First-principles data

La4IrSe3 (Cmmm) was studied in r²SCAN+rVV10, where its crystallographic density D_x equals 7.23 g cm⁻³, its energy relative to competing phases equals 21 meV per atom, its cohesion energy equals 5.96 eV/atom and its D(E_F) equals 0.77 per eV per atom. orthorhombic Li-Co-Ni compound LiCo₂Ni₅ (#42) was studied in r2SCAN, where its E_f equals 0.02 eV/atom.